Calculated properties

r2SCAN run on CoY₃C₄ (C2/m, no. 12) finished: mean distance from the Y site to its first shell of neighbours = 2.799 Å
PBEsol run on PdY₄O₇ (C2/m, no. 12) finished: mean distance from the Y site to its first shell of neighbours = 2.417 Å